Calculated properties

Task: estimate the DFT-HSE06 result for a Pd substitutional on Cu (site 1 of 2) in Cu6ZnGa (P-6m2, hexagonal) (1 in 18).
Answer: energy of substitution -1.0 eV

Q: What does r2SCAN+D3(BJ) give for a La substitutional on Sr in SrRh2As2 (P21/c, monoclinic) (1 in 8) (remark: doubtful: it includes the strain energy of another functional's geometry)?
A: The energy of substitution is -0.4 eV.

Q: What does PET-OMat-S+D3(BJ) (machine-learned potential) give for a Sr substitutional on Na (site 1 of 2) in disodium tetraselenide (I-42d, tetragonal) (1 in 16)?
A: The energy of substitution is -2.1 eV.

Task: estimate the DFT-HSE06 result for a Sn substitutional on As in Pb2AsI (R3m, rhombohedral) (1 in 7).
Answer: energy of substitution 1.0 eV

Task: estimate the rMS-RPBEl result for Zn substituting for Al (site 2 of 3) in InAlN2 (Cm) (1 in 8) (remark: doubtful: it includes the strain energy of another functional's geometry).
Answer: energy of substitution 4.2 eV

Task: estimate the DFT-HSE06 result for a Ta substitutional on Ti in Hf3TiC4 (C2/m, monoclinic) (1 in 6) (remark: doubtful: it includes the strain energy of another functional's geometry).
Answer: energy of substitution -0.3 eV

Q: What does PET-OMat-S (machine-learned potential) give for an Ag substitutional on Bi in Zr6RhBi2 (P-62m, hexagonal) (1 in 6)?
A: The energy of substitution is 1.2 eV.

Q: What does r2SCAN+D3(BJ) give for Cl substituting for S (site 5 of 7) in TaW3S7Se (Pm) (1 in 28)?
A: The energy of substitution is -0.3 eV.

Task: estimate the MACE-MPA-0 (machine-learned potential) result for a P substitutional on C in dititanium carbide (I41/amd, tetragonal) (1 in 8).
Answer: energy of substitution 0.7 eV

Task: estimate the DFT-r2SCAN result for Sn substituting for Ti (site 4 of 4) in HfZr2Ti5N4 (Pmm2) (1 in 15).
Answer: energy of substitution 3.5 eV

Task: estimate the DFT-HSE06 result for In substituting for Cd (site 1 of 3) in Cd6S5Se (P-4m2) (1 in 12) (remark: doubtful: it includes the strain energy of another functional's geometry).
Answer: energy of substitution 1.2 eV

Task: estimate the PET-OMAD-S (machine-learned potential) result for a Ge substitutional on In in AuCu4In (F-43m, cubic) (1 in 4).
Answer: energy of substitution 0.6 eV

Task: estimate the DFT (LDA) result for a Bi substitutional on Mg in NiAs-type magnesium telluride (1 in 24) (remark: doubtful: it includes the strain energy of another functional's geometry).
Answer: energy of substitution 2.5 eV

Task: estimate the DFT-r2SCAN result for an As substitutional on Sb (site 3 of 3) in In3Ga2Sb5 (F222, orthorhombic) (1 in 15).
Answer: energy of substitution -0.3 eV

Task: estimate the r2SCAN+D3(BJ)+SOC result for a Hg substitutional on Na in NaTlO2 (I41/amd, tetragonal) (1 in 8) (remark: doubtful: it includes the strain energy of another functional's geometry).
Answer: energy of substitution 3.2 eV

Task: estimate the DFT-r2SCAN result for an As substitutional on Te (site 2 of 2) in Ba4SeTe3 (Pmmm, orthorhombic) (1 in 12).
Answer: energy of substitution 2.5 eV

Task: estimate the r2SCAN+rVV10 result for a Sr substitutional on Ba in cubic double perovskite Ba2ZnReO6 (1 in 8).
Answer: energy of substitution 0.1 eV

Q: What does DFT-PBEsol give for a Zn substitutional on Cu in MgScCu2 (P4/mmm, tetragonal) (1 in 16)?
A: The energy of substitution is -0.2 eV.

Q: What does vdW-DF-C09 give for a K substitutional on Sr in Sr2Pt4GaAl3 (C222, orthorhombic) (1 in 6) (remark: doubtful: it includes the strain energy of another functional's geometry)?
A: The energy of substitution is 2.0 eV.

Q: What does DFT-r2SCAN give for Ge substituting for Al in NbIrCuAl (F-43m) (1 in 8)?
A: The energy of substitution is 1.6 eV.

Q: What does DFT-r2SCAN give for Si substituting for Ga (site 1 of 2) in In3GaO6 (R-3) (1 in 4) (remark: doubtful)?
A: The energy of substitution is -1.2 eV.

Q: What does DFT-r2SCAN give for Zn substituting for Cd (site 3 of 4) in Cd4Hg3Te7 (C2) (1 in 8)?
A: The energy of substitution is 0.1 eV.

Task: estimate the DFT-HSE06 result for Ca substituting for Sr (next to 4 Sn and 12 Zn) in Sr2Zn5Sn3 (Cmm2) (1 in 6).
Answer: energy of substitution 0.3 eV

Q: What does MACE-MPA-0 (machine-learned potential) give for a P substitutional on O (site 1 of 4) in CaGa4O7 (C2/c, monoclinic) (1 in 14)?
A: The energy of substitution is 5.2 eV.

Task: estimate the DFT-r2SCAN result for a Sn substitutional on Al (site 7 of 8) in Al8PAs3Sb4 (Pm, monoclinic) (1 in 16).
Answer: energy of substitution 1.5 eV

Q: What does rVV10 give for a Te substitutional on Se (site 2 of 4) in TiHf2TaSe8 (P2/m, monoclinic) (1 in 16)?
A: The energy of substitution is 0.6 eV.

Q: What does DFT-PBEsol give for Ir substituting for Zn in zinc-blende ZnSe (F-43m) (1 in 16)?
A: The energy of substitution is 3.7 eV.

Q: What does DFT-HSE06 give for a Rh substitutional on Pb in beta-plumbic oxide (1 in 8) (remark: doubtful: it includes the strain energy of another functional's geometry)?
A: The energy of substitution is 0.5 eV.

Task: estimate the DFT-HSE06 result for a Li substitutional on Ga (5-fold site) in La2Au4ZnGa3 (P-4m2, tetragonal) (1 in 12) (remark: doubtful).
Answer: energy of substitution 0.6 eV

Q: What does TM give for As substituting for Bi in InBi (P4/nmm) (1 in 16) (remark: doubtful: it includes the strain energy of another functional's geometry)?
A: The energy of substitution is 0.1 eV.

Q: What does optB86b-vdW give for Pb substituting for Sn (site 2 of 3) in Ca2AgZn3Sn4 (C222) (1 in 12) (remark: doubtful: it includes the strain energy of another functional's geometry)?
A: The energy of substitution is 0.4 eV.

Task: estimate the DFT-PBEsol result for Cs substituting for K in K2HfNbO6 (Fm-3m) (1 in 8).
Answer: energy of substitution 0.9 eV